According to HSE06 hybrid DFT, B on the C site (next to 4 Si) in orthorhombic SnSi5C6 [C222, no. 21] (1/12 substitution) (remark: doubtful: it includes the strain energy of another functional's geometry) has a substitutional energy of 2.4 eV.